First-principles data

Task: estimate the r²SCAN result for a V_O–2H complex near the a-SiO$_2$/β-Ga$_2$O$_3$(-201) interface (distance into β-Ga$_2$O$_3$ from interface 1: 1.0 Å) (remark: one site in one model; the passivant doesn't stay bonded at the defect; its depth differs with its charge; the same calculation in HSE06 missed its lab check).
Answer: (+2/0) charge transition level above the VBM of β-Ga$_2$O$_3$ 2.71 eV

Task: estimate the HSE06 result for an O vacancy near the interface of amorphous Al2O3 on β-Ga2O3(-201) (3.1 Å into the amorphous Al2O3 from interface 1, at a site bonded to 3 Al) (remark: one site in one model; one charge is only metastable; a lower structure may be missing; this method missed its lab check).
Answer: (+2/+1) charge transition level above the VBM of β-Ga$_2$O$_3$ 5.17 eV, transition level below conduction band of β-Ga2O3 (+2/+1) -0.98 eV, thermodynamic transition level ε(+2/+1) relative to the valence band maximum of amorphous Al$_2$O$_3$ 4.49 eV, conduction band minimum of amorphous Al$_2$O$_3$ minus the (+2/+1) charge transition level 0.95 eV, (+2/0) charge transition level above the VBM of β-Ga$_2$O$_3$ 4.73 eV and transition level below conduction band of β-Ga2O3 (+2/0) -0.54 eV